PBEsol+SOC predicts that VTe (space group Cmcm, #63) has a magnetic moment of 0.00 μB per atom.